First-principles data

[DFT (PBE)] FeP₄ (C2/c, monoclinic): magnetic moment per atom = 0.00 Bohr magnetons per atom
[r²SCAN+rVV10] Na₂PdF₄ (P2₁/c, monoclinic): magnetic moment per atom = 0.00 Bohr magnetons per atom